DFT results

Task: estimate the HSE06-D3(BJ)//r²SCAN+rVV10 result for MoO2Cl2 adsorbed on a full inhibitor layer of (diethylamino)trimethylsilane (bound by SiMe3(NEt2) + H* → SiC3H9* + C4H11N; 2.7 per nm²) on amorphous Al2O3 with 7.2×10¹⁴ OH/cm² (slab cell with a surface area of 1.11 nm²) (remark: not checked against measurements; one patch of a glass that a learned potential made; the slab has a lower form).
Answer: energy change on adsorption of the intact molecule (negative if bound) -0.67 eV

Q: What does optB88-vdW//rev-vdW-DF2 give for the reaction Ru(tmm)(CO)3* → Ru(CH2C(CH)CH2)(CO)3* + H* on Ru(0001) precovered with 10.1 H per nm² (1.59 nm² cell, tmm: trimethylenemethane) (remark: the same calculation in rev-vdW-DF2 missed its lab check on clean surfaces' barriers; the search may have missed a lower arrangement of the layer)?
A: The transition-state energy referenced to the vapour-phase reactant is -2.29 eV and the transition-state energy relative to that on the clean surface, both referenced to the gas phase is 0.44 eV.

Task: estimate the PBE0-D3(BJ)//ωB97X-D3(BJ) result for the gas-phase dissociative electron attachment e⁻ + iPrOH → CH3CHOH⁻ + CH3 (parent molecule: isopropanol) (remark: not checked against measurements).
Answer: Eth (thermochemical, 0 K) 4.00 eV

Q: What does rev-vdW-DF2 give for the reaction CH3N(CH)CH3* → N(CH3)2* + CH* on Al/Ni-terminated NiAl(110) (remark: not checked against measurements)?
A: The energy of reaction with all species adsorbed separately is -0.02 eV.

Task: estimate the transition-state theory on HSE06-D3(BJ)//r²SCAN+rVV10 result for the reaction O-H* + Hf(NMe2)4 → O-Hf(NMe2)3* + HNMe2 (Hf(NMe2)4 = tetrakis(dimethylamido)hafnium) at a full inhibitor layer of methanesulfonic acid (bound by MeSO3H + OH* → CH3SO3* + H2O; 3.4 per nm²) on amorphous SiO2 with 4.1×10¹⁴ OH/cm² (cell footprint 1.45 nm², gas pressure set to 10 Pa) (remark: not checked against measurements; from a constrained structure, not a true saddle; one patch of a glass that a learned potential made; the slab has a lower form; with estimated vibrations).
Answer: log10 of the forward rate constant from the adsorbed state (s⁻¹) at 250 °C -4.7

Task: estimate the harmonic transition-state theory on rev-vdW-DF2 result for RhH* → Rh* + H* dissociation on Si-terminated RhSi(011) (MnP type, axes b < a < c) (remark: this method missed its lab check on barriers).
Answer: log10(k1/s⁻¹), forward step, T = 200 °C 6.3, log10(k1/s⁻¹), forward step, T = 300 °C 7.5, log10(k1/s⁻¹), forward step, T = 400 °C 8.4 and log10(k_rev/s⁻¹) at 300 °C, per site at unit coverages 9.4

Q: What does r²SCAN + spin-orbit coupling + Boltzmann transport give for beta-tungsten monoboride (remark: the same calculation in r2SCAN missed its lab check)?
A: The ρph along the a axis at 673 K is 46.8 uOhm cm, the ρph along the b axis at 673 K is 34.2 uOhm cm, the ρph along the c axis at 673 K is 30.6 uOhm cm and the orientationally averaged phonon-limited resistivity at 673 K is 36.0 uOhm cm.

Q: What does r²SCAN-D4//ωB97X-D3(BJ) give for the gas-phase electron-impact dissociative ionization HfFCl3 + e⁻ → Cl⁺ + HfFCl2 + 2e⁻ (remark: not checked against measurements)?
A: The Eth (thermochemical, 0 K) is 18.29 eV.

Task: estimate the r2SCAN meta-GGA result for Ag on Ta's site in amorphous Ta50Si20N30 (mean over sites) (remark: not checked against measurements; a learned potential made the glass; some hops differ from the host atom's; sites were chosen for an easy hop of the host's atom).
Answer: binding energy to a neighboring Ta vacancy (positive = attractive) 0.54 eV

Q: What does PBE0-D3(BJ)//ωB97X-D3(BJ) give for the ionizing electron collision that splits a free ClO molecule to give Cl + O⁺ + 2e (remark: not checked against measurements)?
A: The Eth (thermochemical, 0 K) is 16.65 eV.

Task: estimate the binary-encounter-Bethe (BEB) theory on Hartree-Fock orbitals with an ωB97M-V threshold result for gaseous ZrH2F (name: fluorodihydridozirconium) (remark: not checked against measurements; Hartree-Fock's electronic state may differ from DFT's).
Answer: total EI cross section (50 eV) 6.20 Å², total EI cross section (70 eV) 6.48 Å², total EI cross section (100 eV) 6.31 Å², total EI cross section (200 eV) 5.09 Å², total EI cross section (500 eV) 3.06 Å² and total EI cross section (1000 eV) 1.88 Å²

Task: estimate the r²SCAN molecular dynamics result for one impact of a neutral 25 eV Ar atom on adsorbate-free buckled-dimer Si(100)-p(2×2) surface (incident along the normal, aimed at a point 0.1 Å from the middle of the widest gap between the top atoms, on a line that passes 2.00 Å from Si 1.4 Å below the top and 0.10 Å from Si 2.7 Å below the top, slab at 0 K, depths below the host's highest atom, negative above it) (remark: one trajectory, not a mean).
Answer: slab KE at t = 36 fs 4.59 eV, slab KE at t = 50.5 fs 14.87 eV, slab KE at t = 214.5 fs 6.21 eV, slab KE at t = 382.5 fs 4.29 eV, slab KE at t = 547.5 fs 3.01 eV and slab KE at t = 682.5 fs 2.48 eV

Task: estimate the HSE06 on r²SCAN geometries result for an O atom (bonded to 3 In and 1 Zn at 2.00 to 2.39 Å) in amorphous In-Ga-Zn oxide (In:Ga:Zn = 2:1:2) (defect-free, quenched sample 4) (remark: such values missed their lab check; a learned potential made the glass).
Answer: NQCC C_Q for ¹⁷O 2.20 MHz

Task: estimate the HSE06-D3(BJ) on r²SCAN+rVV10 geometries result for one Xe atom on free-standing monolayer h-BN with a ten-atom hole (two fused rings) whose 8 rim atoms each carry one H (the relaxed defect's two sides differ, and one is called the upper, in its physisorption well on the way out below).
Answer: calculated electronic bandgap at the Gamma point (periodic sheet, 94 atoms) 5.63 eV

Q: What does PBE0-D3(BJ)//ωB97X-D3(BJ) give for the gas-phase DEA reaction C2F5Br + e⁻ → CF3CFBr⁻ + F (parent molecule: bromopentafluoroethane) (remark: not checked against measurements)?
A: The Eth (thermochemical, 0 K) is 2.80 eV.

Q: What does r²SCAN+rVV10 give for the reaction Hf(NMe2)4 → Hf(NMe2)3* + NMe2* (Hf(NMe2)4 = tetrakis(dimethylamido)hafnium) on bare amorphous HfO2 surface (slab cell with a surface area of 1.19 nm²) (remark: one patch of a glass that a learned potential made; other bonds change too)?
A: The Bader charge on the reacting O atom in the transition state is -1.34 e and the Bader charge on the reacting N atom in the transition state is -1.26 e.

Q: What does r2SCAN meta-GGA give for Cl occupying the oxygen site in amorphous 10:1:1 In-Ga-Zn oxide (EF = E_CBM, μ referenced to ½Cl2 and ½O2) (remark: a learned potential made the glass; not checked against measurements; some sites trap no further electrons)?
A: The std. dev. of formation energy over sites, q = +1 is 0.63 eV.

Task: estimate the rev-vdW-DF2 result for the band of the Si-N stretch of NH2 bonded to Si (mixed with the motion of the slab's own bonds; one mode per cell) at the reacting site before the step Mo(CO)6 → Mo(CO)5* + CO on β-Si3N4(0001) with 6.0 NH2 and 6.0 NH per nm² (1.5 nm² cell) (remark: not checked against measurements).
Answer: IR intensity per cell with the field normal to the surface 17 km/mol

Task: estimate the HSE06 on r²SCAN geometries result for an In atom (bonded to 6 O at 2.07 to 2.42 Å) in non-crystalline In2O3 (quenched, defect-free, sample ID 4) (remark: such values missed their lab check, which had only other elements; a learned potential made the glass).
Answer: ¹¹⁵In NQCC (C_Q) 145 MHz

Task: estimate the r²SCAN on r²SCAN+rVV10 geometries result for a surface Ni atom (bonded to H and 4 Si, and to Al of the adsorbate; 0.1 Å above the adsorbate-free surface's top heavy atom) beside reacted AlH3(NMe3) (split into C3H11AlN (on Ni and Si) and H (on Si)) on bare, unpassivated NiSi(010) (space group No. 62, Pnma setting, b shortest) (at a coverage of 0.89/nm²) (remark: the thin slab distorts; the surface is metastable, as it has a lower form; other products may be lower).
Answer: Ni Bader charge (ground state) -0.65 e and Bader charge on Ni in the core-hole state, including the charge of the hole -0.23 e

Q: What does r²SCAN+rVV10 give for a wurtzite Al0.67Sc0.33N(0001) film sandwiched between two Al(111) electrodes under short-circuit boundary conditions (8 cation planes thick, ordered alloy with zigzag chains of the rarer cation, fcc Al strained to fit the film, abrupt single-domain model, with 2/3 N added for each outermost cation at its top interface, at the bottom electrode) (remark: this method missed its lab check; an electrode reconstructed; includes any change in the interface's bonding)?
A: The ΔφBn on switching P from pointing toward the electrode to pointing away from it is -0.12 eV, the change in electron Schottky barrier height on polarization reversal, scaled to a thick film (P away from minus toward the electrode) is -0.11 eV and the λ_eff is -0.005 angstrom.

Q: What does DD-RSH-CAM give for interstitial W in α-quartz GeO2 (P3121) (remark: a lower state may be missing; the guest may have taken a host atom's site; this method missed its lab check on levels)?
A: The ZPL for capture of a valence-band hole (initial charge state +2) is 4.83 eV, the relaxation energy E_rel (hole capture, initial charge +2) is 3.31 eV, the Eem (radiative h⁺ capture, initial charge +2) is 1.52 eV and the emission linewidth at 300 K for hole capture by the +2 charge state is 1.05 eV.

Q: What does r2SCAN meta-GGA give for an In atom (bonded to 5 O; to 6 O without the defect; 2.39 Å from the defect) at an O vacancy holding one H (charge +1; as H on metal; the missing O was bonded to 4 In; nearest metals In at 2.0 Å, In at 2.3 Å, In at 2.4 Å, In at 2.4 Å and In at 3.4 Å) in amorphous 3:1:2 indium-gallium-zinc oxide (remark: not checked against measurements; a learned potential made the glass; the structure isn't a minimum in HSE06; includes a lasting rearrangement of the glass; without the cell's charged background, about 0.2 eV higher per unit of positive charge; with the core hole its sign may differ)?
A: The initial-state ΔBE(In 1s) vs. the In mean in the defect-free film is 0.56 eV and the initial-state ΔBE(In 1s) vs. the same atom without the defect is 0.23 eV.

Task: estimate the transition-state theory on r²SCAN+rVV10 (no better than guessing on published processes) result for the initial uptake of MoCl5 after the inhibitor N,N-dimethylaniline (100 Pa; a layer with a one-molecule gap in each cell wherever it stays) on clean Mo(110) vs. amorphous SiO2 with 4.1 OH/nm² (precursor pressure at the surface 10 Pa) (remark: this method missed its lab check on sticking probabilities; first steps on ideal surfaces, not a film's selectivity; one patch of a glass that a learned potential made; the slab has a lower form; this approach missed its lab check on selectivity; uptake on Mo(110) may be too high; uptake on SiO2 may be too low).
Answer: log10 of the uptake rate ratio of Mo(110) to SiO2 at 250 °C 1.0, log10 of the uptake rate ratio of Mo(110) to SiO2 at 400 °C 1.8 and log10 of the uptake rate ratio of Mo(110) to SiO2 at 550 °C 2.2

Task: estimate the DD-RSH-CAM result for Fe on Ga's site in zinc-blende GaAs (F-43m).
Answer: d_min(Fe–As), q = 0 2.47 angstrom, displacement of Fe from the lattice site in charge state 0 0.04 angstrom, d_min(Fe–As), q = -1 2.48 angstrom and displacement of Fe from the lattice site in charge state -1 0.05 angstrom

Q: What does r²SCAN+rVV10 give for tetragonal (P42/nmc) ZrO2 with Ga on 6.25% of the cation sites, Sc on 6.25% of the cation sites and compensating vacancies on 3.12% of the O sites (stress-free, one quasi-random Zr28Ga2Sc2O62 cell)?
A: The V per cation is 32.99 Å3.

Task: estimate the HSE06 on r²SCAN geometries result for an O atom (bonded to 3 Ga; 3.98 Å from the defect) at interstitial H (charge -1; as a hydroxyl; nearest metals Ga at 2.4 Å, Ga at 2.7 Å, In at 2.7 Å, Ga at 2.9 Å and Ga at 3.6 Å) in amorphous oxide of In and Ga in the atomic ratio 1:5 (remark: such values missed their lab check; a learned potential made the glass; metals trap two of the electrons, and in HSE06 such forms are almost never as stable as charge +1; includes a lasting rearrangement of the glass).
Answer: NQCC C_Q for ¹⁷O 5.00 MHz

Task: estimate the r2SCAN meta-GGA result for the asymmetric 50.1° grain boundary (2 -3 0)/(-2 8 -7) (Σ39) in fcc Ir.
Answer: largest void radius, taken to atomic centers with no atomic radius subtracted 2.29 angstrom

Task: estimate the r²SCAN-D4//ωB97X-D3(BJ) result for the gas-phase dissociative electron attachment e⁻ + SbI → Sb⁻ + I (remark: not checked against measurements).
Answer: Eth (thermochemical, 0 K) 1.11 eV

Task: estimate the HSE06 hybrid DFT result for Si incorporated on the Ga sublattice paired with a missing Ga atom in monoclinic gallium oxide (lowest formation energy configuration for each q) (remark: not checked against measurements).
Answer: lowest eigenvalue of the elastic dipole tensor in charge state -2, with the Fermi level at the VBM (positive for lattice expansion) -21.4 eV, intermediate principal component of the defect elastic dipole in charge state -2, Fermi energy at the valence-band maximum, positive for a defect that expands the host -0.1 eV and largest principal elastic dipole component, q = -2, Fermi level referenced to and set at the VBM (positive sign for lattice dilation) 2.9 eV

Task: estimate the DFT (PBEsol) result for Ge (Fd-3m) (in tension along [211], other stresses relaxed) (remark: not checked against measurements).
Answer: engineering strain corresponding to the ideal tensile strength 20 %

Task: estimate the DFT (PBEsol) result for a Cr-vacancy complex in copper (in the lowest-energy configuration along its migration path) (remark: a rival form or path lies close; this method missed its lab check).
Answer: P_min, lowest principal value of the elastic dipole tensor Pij (P > 0 for expansion) -2.3 eV, P2, elastic dipole tensor eigenvalue with P1 ≤ P2 ≤ P3 (positive for expansion) -1.1 eV and P1 (elastic dipole principal values ordered P1 ≥ P2 ≥ P3, positive for dilatation of the crystal) -0.3 eV